LAK on r2SCAN geometries run on amorphous-phase InGaZnO4, O atom (bonded to 2 In and 1 Ga; 3.41 Å from the defect) at an O vacancy holding one H (charge -1; as H on metal; the missing O was bonded to 1 In, 1 Ga and 1 Zn; nearest metals Ga at 1.4 Å, In at 1.7 Å, Zn at 2.2 Å, Zn at 3.3 Å and In at 3.5 Å) (remark: such values missed their lab check; a learned potential made the glass; metals trap two of the electrons, and in HSE06 such forms are almost never as stable as charge +1) finished: ¹⁷O quadrupole coupling C_Q (eQV_zz/h) = 3.57 MHz